We ran DFT (LDA) on a sheet of ZrPtSe4 (C2/m) (1 layer) and found that its theoretical band gap Eg is 0.5 eV. When CoRuAg3Cu3 (P2/m) is calculated with HSE12, the theoretical band gap Eg is 0.0 eV.